Calculated properties

lead-doped In$_{2}$O$_{3}$ (Ia-3) containing 4.8×10²⁰ cm⁻³ of substitutional Pb_In (1.56% of that sublattice), periodic neutral impurity centers of point group 2, first coordination shell of 6 O, pristine r2SCAN lattice vectors, non-SOC calculation
functional: LAK on r2SCAN geometries
remark: not checked against measurements; another form is close in energy, and other methods may prefer it; one dopant per cell can't show mixed charge states
number of free electrons per dopant atom: 1

lone Pd adatom at a square-microfaceted A step on Zn(0001)
functional: DFT-PBEsol
remark: the same calculation in r2SCAN+rVV10 missed its lab check on metal adatoms; the adatom is metastable, as it's lower once it enters or rearranges the surface
E$_{ads}$(step foot) relative to the gas-phase atom (negative = exothermic): -4.591 eV

a-InGaO (In:Ga = 1:2), O atom (neighbours Ga at 1.85 Å (which has 4 O), Ga at 1.87 Å (4 O), Ga at 1.91 Å (4 O); 2.35 Å from the defect) at an O vacancy (charge +2; the missing O was bonded to 4 Ga; nearest metals Ga at 2.1 Å, Ga at 2.1 Å, Ga at 2.1 Å, Ga at 2.2 Å and Ga at 3.3 Å), broadening width 1 eV, energies corrected to reproduce the experimental peak in ZnO
functional: LAK with a full core hole on r2SCAN geometries
remark: such values missed their lab check; a learned potential made the glass
O K-edge absorption onset at a cross section of 0.25 Mb: 532.69 eV
O K-edge absorption centroid position in the 528–548 eV window: 538.96 eV
position of the 1st of 4 absorption peaks at the O K edge: 533.9 eV
absorption peak position E$_{peak}$ at the O K edge (peak 2 of 4): 536.0 eV
hν at O K-edge XAS peak 3 of 4: 539.2 eV
O K-edge XANES peak energy (peak 4 of 4): 542.0 eV

Mo/o-Hf$_{0.5}$Zr$_{0.5}$O$_{2}$/Mo stack in short circuit ((001)-oriented Pca2_1 film, (110)-oriented metal), 8 cation planes thick, ordered alloy, bcc Mo strained to fit the film, abrupt single-domain model, polarization counted from cubic fluorite, with 1/2 O removed and 1/2 F added for each outermost cation at its top interface, at the top electrode
functional: TASK on r2SCAN+rVV10 geometries
remark: the same calculation in r2SCAN+rVV10 missed its lab check; includes any change in the interface's bonding
Φ$_{n}$(P away from electrode) − Φ$_{n}$(P toward electrode): -0.18 eV

SiClOCH(CH$_{3}$)$_{2}$* → SiOCH(CH$_{3}$)$_{2}$* + Cl* on Si/Ti-terminated Ti$_{5}$Si$_{3}$(0001)
functional: r2SCAN+rVV10//rev-vdW-DF2
remark: not checked against measurements; run without spin, with rev-vdW-DF2's change with spin added; the program warned about an electronic state
Δ$_{r}$E for separately adsorbed species: -0.82 eV

fluorinated monoclinic HfO$_{2}$($\bar{1}$11) surface with 18.3 F atoms per nm², one impact of a neutral 25 eV Ar atom, θ = 55°, impact parameters 1.85 Å to F at 1.2 Å above the top and 0.91 Å to F at 0.9 Å above the top, T = 0 K, depth z positive into the slab from the highest host atom, z < 0 above it
functional: r2SCAN molecular dynamics
remark: the total energy wasn't well conserved; one trajectory, not a mean
ΔE$_{pot}$(t = 1.2 fs): 0.00 eV
ΔE$_{pot}$(t = 7.1 fs): 0.01 eV
ΔE$_{pot}$(t = 13 fs): 0.04 eV
ΔE$_{pot}$(t = 18.9 fs): 0.07 eV
ΔE$_{pot}$(t = 24.8 fs): 0.20 eV
ΔE$_{pot}$(t = 30.8 fs): 0.87 eV

F⁻-induced Si–N bond scission in Si(NH$_{2}$)$_{2}$(OH)-NHSiH$_{3}$ (a cluster representing silicon nitride) in water, cluster-continuum, 1 added explicit waters, etchant at 1 M, addition–elimination via an adduct
functional: ωB97M-V/SMD//B3LYP-D4
remark: this method missed its lab check; with so few waters the separated reactants lie too high, so the etchant seems too reactive
electronic energy ΔE of the product complex referenced to the free reactants: -57.4 kJ/mol

AlN (aluminum nitride), Y$_{Al}$-N$_{i}$ pair, most stable configuration of each charge state
functional: hybrid DFT (HSE06)
remark: not checked against measurements
ε(0/-1) − E$_{VBM}$ at ΔV/V = -1.5% (hydrostatic): 2.601 eV
ε(0/-1) − E$_{VBM}$ at ΔV/V = +1.5% (hydrostatic): 2.581 eV
CTL (0/-1) referenced to the valence band edge, -2% in-plane biaxial strain on (001): 2.815 eV
CTL (0/-1) referenced to the valence band edge, +2% in-plane biaxial strain on (001): 2.388 eV
ε(0/-1) − E$_{VBM}$ for the lowest-energy orientation under [100] uniaxial stress at -1% strain: 2.641 eV
ε(0/-1) − E$_{VBM}$ for the lowest-energy orientation under [100] uniaxial stress at +1% strain: 2.557 eV

gaseous NiH, name: nickel monohydride
functional: binary-encounter-Bethe (BEB) theory on G0W0 levels//ωB97X-D3(BJ)
remark: not checked against measurements
Maxwellian-averaged ionization rate coefficient at an electron temperature of 2 eV: 2.5e-16 m³/s
Maxwellian-averaged ionization rate coefficient at an electron temperature of 3 eV: 1.6e-15 m³/s
Maxwellian-averaged ionization rate coefficient at an electron temperature of 5 eV: 8.1e-15 m³/s
Maxwellian-averaged ionization rate coefficient at an electron temperature of 10 eV: 3.5e-14 m³/s

Ta2Si in I4/mcm, free-standing 0.39 nm thick (101) film, 6 atomic layers, both faces Ta-terminated and cut 0.34 Å above the next Si layer
functional: DFT (r2SCAN)
density of states at the Fermi level: 0.841 states/(eV atom)

Mo(110), with half a layer of O in threefold hollows (2×1), C atom (in C9H21O3Ti; bonded to 3 H and C; one of 6 alike) of reacted Ti(OiPr)4 (split into C9H21O3Ti (on Mo and O) and C3H7O (on Mo)), coverage 0.55 per nm²
functional: RPBE ΔSCF on r2SCAN+rVV10 geometries
remark: not checked against measurements; other products may be lower
core-level C 1s binding-energy shift (relative to C bonded to 3 H and C in gaseous Ti(OiPr)4, after adding the adsorbate-free surface's work function): -0.46 eV

a-GaZnO (Ga:Zn = 5:1), O atom (bonded to 2 Ga and 1 Zn at 1.81 to 2.27 Å), defect-free, melt-quenched sample 7
functional: DFT (r2SCAN)
remark: such values missed their lab check; a learned potential made the glass; the sign means little, as η is near 1
¹⁷O QCC (C_Q): -4.65 MHz
quadrupolar asymmetry: 0.92

the reaction SiH2I2* → SiHI2* + H* on Si-terminated NbSi2(10-12) precovered with 7.8 CH3O per nm², 1.53 nm² cell
functional: harmonic transition-state theory on r2SCAN+rVV10//rev-vdW-DF2
remark: the same calculation in rev-vdW-DF2 missed its lab check on clean surfaces' barriers; the surface itself rearranges; it may split as it lands; the barrier may be too high, as the path starts above the reactants' lowest state; the layer rearranges into a higher form than its reference, and a lower one may exist; the barrier may be too low, as DFT didn't follow the whole path
log10 k$_{fwd}$ (s⁻¹) at 200 °C: -3.3
log10 k$_{fwd}$ (s⁻¹) at 300 °C: -0.4
log10 k$_{fwd}$ (s⁻¹) at 400 °C: 1.6

reaction Rh(CH2CHCH2)(CO)2* → Rh(CO)2* + CH2CHCH2* on Si-terminated MnP-type RhSi(011) (axes b < a < c) precovered with 12.6 H per nm², surface cell area 1.58 nm²
functional: harmonic transition-state theory on optB88-vdW//rev-vdW-DF2
remark: the same calculation in rev-vdW-DF2 missed its lab check on clean surfaces' barriers; the layer rearranges into a higher form than its reference, and a lower one may exist; the surface itself rearranges; only an estimate, as no saddle converged; may be too fast, as any rise to the separated fragments isn't counted
log10 k$_{fwd}$ (s⁻¹) at 200 °C: 10.0
log10 k$_{fwd}$ (s⁻¹) at 300 °C: 10.7
log10 k$_{fwd}$ (s⁻¹) at 400 °C: 11.3

α-cristobalite SiO$_{2}$(101) with single silanols (one OH per surface Si) at 4.9 per nm², reaction O-H* + Co(acac)2 → O-Co(acac)* + Hacac (first ligand exchange), 1.63 nm² surface cell
functional: r2SCAN+rVV10
net charge of the reacting H atom from Bader analysis of the transition state: 0.65 e
net charge of the reacting Co atom from Bader analysis of the transition state: 1.44 e

C_O near the a-SiO$_{2}$/a-InGaZnO$_{4}$ interface, 5.4 Å from interface 1 on the amorphous InGaZnO$_{4}$ side
functional: DFT (r2SCAN)
remark: one site in one model; a metastable level in HSE06; the glass itself may hold the carrier; includes a wider rearrangement of the stack; an unsure charge correction; the same calculation in HSE06 missed its lab check
(+3/+2) charge transition level above the VBM of amorphous InGaZnO$_{4}$: 1.42 eV

wurtzite beryllia, F$_{O}$-Li$_{Be}$ pair, most stable configuration of each charge state
functional: DD-r2SCAN
remark: not checked against measurements
V$_{rel}$ (q = 0): 4.9 Å3
slope of the defect formation energy versus biaxial strain in the (001) plane (tensile positive) for charge state 0: -127 meV/%
minimum ∂E$_{form}$/∂ε over orientations, uniaxial tension along [100] with lateral relaxation, charge state 0: -54 meV/%
rate of change of the formation energy with uniaxial-stress tensile strain along [100], q = 0, highest value over orientations: -45 meV/%

FeNi in P4/mmm, cleavage on the (001) plane, L10 structure, cut between atomic planes 1.77 Å apart, with Ni outermost on one side and Fe on the other
functional: DFT-PBEsol
traction at a rigid opening displacement of 0.15 Å: 19.2 GPa
traction at a rigid opening displacement of 0.3 Å: 30.6 GPa
traction at a rigid opening displacement of 0.45 Å: 36.4 GPa
traction at a rigid opening displacement of 0.6 Å: 38.2 GPa
traction at a rigid opening displacement of 0.8 Å: 36.3 GPa
traction at a rigid opening displacement of 1.05 Å: 30.7 GPa

rock salt Zn0.67Mg0.33O with Se on 2.08% of the anion sites, 0 GPa, Zn$_{32}$Mg$_{16}$O$_{47}$Se quasirandom supercell, single configuration
functional: HSE06 on r2SCAN+rVV10 geometries
remark: this method missed its lab check
calculated band gap (counting any defect levels): 3.04 eV

a-InGaO (In:Ga = 2:1), In atom (neighbours O at 2.11, 2.11, 2.15, 2.21 and 2.55 Å; H at 1.79 Å; nearest metal Ga at 3.10 Å; 1.79 Å from the defect) at interstitial H (charge -1; as H on metal; nearest metals In at 1.8 Å, In at 1.8 Å, Ga at 3.0 Å, Ga at 3.1 Å and In at 3.3 Å)
functional: HSE06 ΔSCF on r2SCAN geometries
remark: not checked against measurements; a learned potential made the glass; usually not the lowest form at this charge; without the cell's charged background, about 0.2 eV higher per unit of positive charge
indium 3d core-level binding energy minus its mean value in the film without defects: -0.26 eV

6-layer stack of BN in Ab Ca Ab Bc Ab Bc stacking, bottom-up stacking notation, uppercase anions
functional: DFT (LDA)
remark: not checked against measurements; the LDA lacks long-range dispersion
interlayer E$_{bind}$ (per interface): 10.30 meV Å⁻²

gaseous YH(OiPr)2, name: hydridodiisopropoxoyttrium
functional: binary-encounter-Bethe (BEB) theory on G0W0 levels//ωB97X-D3(BJ)
remark: not checked against measurements
total electron-impact ionization cross section at 10 eV: 0.285 Å²
total electron-impact ionization cross section at 12 eV: 1.49 Å²
total electron-impact ionization cross section at 15 eV: 4.19 Å²
total electron-impact ionization cross section at 20 eV: 10.0 Å²
total electron-impact ionization cross section at 30 eV: 18.2 Å²
total electron-impact ionization cross section at 50 eV: 25.0 Å²

a-InZnO (In:Zn = 5:1), O atom (bonded to 3 In and 1 Zn; 3.57 Å from the defect) at interstitial H (charge +1; as a hydroxyl; nearest metals In at 2.6 Å, In at 2.6 Å, In at 2.6 Å, In at 2.8 Å and In at 3.4 Å)
functional: DFT (r2SCAN)
remark: not checked against measurements; a learned potential made the glass; without the cell's charged background, about 0.2 eV higher per unit of positive charge; with the core hole its sign may differ
initial-state O 1s binding energy relative to the average for oxygen in the defect-free film: 0.28 eV
defect-induced initial-state shift in the O 1s binding energy of the same atom: 0.25 eV

PtAl$_{2}$ (platinum dialuminide) in Fm$\bar{3}$m, Ca diffusion by exchange with a vacancy, replacing aluminum, with an aluminum-site vacancy as its partner
functional: PBEsol on r2SCAN geometries
remark: not checked against measurements
vacancy–solute binding energy, positive for attraction: 0.78 eV

amorphous InGaZnO_x (In/Ga/Zn molar ratio 1/2/1), Ga atom (bonded to 4 O; 3.28 Å from the defect) at interstitial H (charge +1; as a hydroxyl; nearest metals Ga at 2.3 Å, Ga at 2.4 Å, In at 2.8 Å, Ga at 2.9 Å and In at 3.0 Å)
functional: DFT (r2SCAN)
remark: such values missed their lab check; a learned potential made the glass; includes a lasting rearrangement of the glass
⁷¹Ga quadrupole coupling constant (C_Q): 25.3 MHz
quadrupolar asymmetry: 0.39

4H-silicon carbide, Mg$_{Si}$-Si$_{C}$ pair, on the hexagonal site of Si and the quasi-cubic site of C, magnetic moment 2 μB at charge +2 and 1 μB at charge +1, metastable configuration at charge +2
functional: HISS
remark: it has rearranged away from the named sites; one charge is never the lowest (negative U); this method missed its lab check
(2+/+) level relative to the valence band maximum: 1.08 eV
(2+/+) level's depth below the conduction band minimum: 2.60 eV

amorphous In$_{2}$O$_{3}$, O atom (bonded to 3 In at 2.06 to 2.12 Å) (the higher in coupling of 2 such), defect-free, melt-quenched sample 6
functional: DFT (r2SCAN)
remark: such values missed their lab check; a learned potential made the glass
¹⁷O QCC (C_Q): 5.86 MHz
quadrupolar asymmetry: 0.38

Hacac adsorbed on Ni/Si-terminated NiSi(010) (axes b < a < c), Hacac: acetylacetone (enol)
functional: rev-vdW-DF2
ΔZPE_ads: 0 eV
q$_{ads}$ (Bader): -1.53 e
work function change upon adsorption at one adsorbate per 1.16 nm²: -0.87 eV
largest harmonic frequency of the adsorbed species: 3040 cm⁻¹

amorphous InGaZnO$_{4}$, O atom (bonded to 1 In, 1 Ga and 1 Zn; 2.69 Å from the defect) at an O vacancy (charge +2; the missing O was bonded to 3 In; nearest metals In at 2.1 Å, In at 2.2 Å, In at 2.4 Å, Ga at 3.2 Å and In at 3.3 Å)
functional: DFT (r2SCAN)
remark: such values missed their lab check; a learned potential made the glass
¹⁷O QCC (C_Q): 4.48 MHz
quadrupolar asymmetry: 0.47

reaction [Sn(C$_{2}$H$_{3}$N$_{3}$)(H$_{2}$O)$_{3}$]²⁺ + C$_{2}$H$_{3}$N$_{3}$ ⇌ [Sn(C$_{2}$H$_{3}$N$_{3}$)$_{2}$(H$_{2}$O)$_{3}$]²⁺ in aqueous solution, ligand, in any protonation state: 1,2,4-triazole
functional: ωB97M-V/SMD//B3LYP-D4 with 12 explicit outer waters plus a DLPNO-CCSD(T) correction found without them
remark: the same calculation in ωB97M-V/SMD missed its lab check; the method's mean absolute error on like measurements is 2.3 log units
decadic logarithm of the complexation constant at 25 °C: -1.4

reaction AlH3(N(CH3)3)* → AlH3* + N(CH3)3* on Al/Ni-terminated NiAl(110) precovered with 0.6 iPr-amd per nm², 1.64 nm² cell, iPr-amd: N,N'-diisopropylacetamidinate
functional: optB88-vdW//rev-vdW-DF2
remark: the same calculation in rev-vdW-DF2 missed its lab check on clean surfaces' barriers; only an estimate, as no saddle converged; the clean surface's cell may differ in width; the clean surface's value is doubtful
coverage-induced shift of the transition-state energy from its clean-surface value, both relative to the gas phase: -0.23 eV

gaseous RuS, name: ruthenium monosulfide
functional: G0W0@ωB97X-D3(BJ)//ωB97X-D3(BJ)
remark: not checked against measurements
electron binding energy of occupied level 7, numbered downward from the highest with degenerate levels taken together: 10.4 eV
electron binding energy of occupied level 8, numbered downward from the highest with degenerate levels taken together: 11.4 eV
electron binding energy of occupied level 9, numbered downward from the highest with degenerate levels taken together: 11.8 eV
electron binding energy of occupied level 10, numbered downward from the highest with degenerate levels taken together: 19.2 eV
electron binding energy of occupied level 11, numbered downward from the highest with degenerate levels taken together: 20.5 eV